DFT results

Measurements on SiO2 (phase not stated) find an electron affinity of 0.9 eV. PBE0@PBE gives the (100) surface plane of stishovite (SiO2) (4.2 Å thick film) an electron affinity (EA) of 3.39 eV. r²SCAN gives an atomically thin sheet of ordered Sn0.75Ge0.25Te0.25S0.75Se an electron affinity (EA) of 5.48 eV. LDA predicts that the vacancy-ordered double perovskite HfCs2Cl6(111) surface (17.9 Å thick film) has an electron affinity (EA) of 2.94 eV. When NbLiO3 (R3c) is measured, the electron affinity is 1.5 eV. LDA gives the ferroelectric NbLiO3(11-20) surface (R3c, #161) (5.1 Å thick film) an electron affinity (EA) of 3.38 eV. GGA-PBE gives the Al2InN3(11-20) surface (P3m1, #156) (9.8 Å thick film) an electron affinity (EA) of 4.08 eV. GGA-PBEsol gives the Y2InSc2N5(010) surface (Immm, #71) (7.0 Å thick film) an electron affinity (EA) of 3.06 eV. GGA-PBE predicts that the Al6P3Sb2As(100) surface (C2, #5) (6.1 Å thick film) has an electron affinity (EA) of 4.91 eV. LDA predicts that the ordered CdSe0.5Te0.5(11-20) surface (P3m1, #156) (8.8 Å thick film) has an electron affinity (EA) of 4.28 eV.